Calculated properties

1. N atom occupying a grain-boundary interstice in hcp Ru, asymmetric 70° boundary, (10 6̄ 4̄ 1)/(8 6̄ 2̄ 9̄), MLFF-screened site, rank 42 out of 130 counting from the most stable, areal solute concentration 0.99 atoms/nm²: PBEsol (remark: not checked against measurements) E_seg relative to the most stable site in bulk Ru (negative if bound) -1.14 eV